Simulation summary

Task: estimate the PBEsol on r²SCAN geometries result for an excess Mo atom in non-crystalline Ta50C25N25 (inserted into the largest voids, then relaxed, average over sites) (remark: not checked against measurements; a learned potential made the glass; an estimate, as the glass settled further at some sites; the glass settled further at some sites).
Answer: formation energy in the Mo-rich limit (bulk Mo reference) -0.07 eV

Q: What does r²SCAN+rVV10 on r²SCAN geometries give for a-SiOC with 9% C and no H, with a single Ge interstitial (charge state q = +2, electron chemical potential at midgap, average over the cells' most stable sites) (remark: not checked against measurements; the glass is a bond-switching model)?
A: The formation energy in the Ge-rich limit (bulk Ge reference) is 2.80 eV and the solution energy (atomic Ge reference) is -1.25 eV.